rev-vdW-DF2 run on surface reaction AlCl2(ads) → AlCl(ads) + Cl(ads) on Al/Co-terminated CoAl(110) initially covered with 5.5 P adatoms per nm², simulation cell of 0.91 nm² in the surface plane (remark: the saddle has no imaginary mode on a rigid slab; the surface itself rearranges) finished: Al-Cl bond length in the transition state (breaking bond) = 3.19 Å, net Bader charge of the adsorbate at the transition state = 0.31 e, zero-point energy correction to the forward activation energy = -0.01 eV
rev-vdW-DF2 run on the reaction AlH3Cl* → AlH3* + Cl* on Al-terminated D023-ZrAl3(110) finished: Al-Cl bond length in the transition state (breaking bond) = 3.19 Å, modulus of the imaginary harmonic frequency of the transition structure on a rigid slab = 60 cm⁻¹, net Bader charge of the adsorbate at the transition state = -1.92 e, zero-point energy correction to the forward activation energy = -0.03 eV